Calculated properties

HSE06-D3(BJ)//r²SCAN+rVV10 run on H-covered Si(110) with one adatom bound to each topmost Si, etch step (*Si)(*SiH)2SiH + H2O(g) + H2O(g) → (*Si)(*SiH)2Si(OH) + H2(g) + H2O(g) (H2O replacing H, with a second H2O as the proton's relay), periodic slab with a lateral area of 1.25 nm² (remark: its k-points omit Γ, so the gap may be too wide) finished: vacuum-referenced energy of the slab's lowest unoccupied state after reaction and desorption of any volatile product = -3.11 eV
r²SCAN+rVV10//rev-vdW-DF2 run on AlH₃I on Cu(111) (remark: the same calculation in rev-vdW-DF2 missed its lab check; a bond is so stretched that an adsorbate may be little more than its pieces; some starts fell apart, so it may be short-lived) finished: formation energy relative to Al(s), HI(g) and H₂(g) = -2.56 eV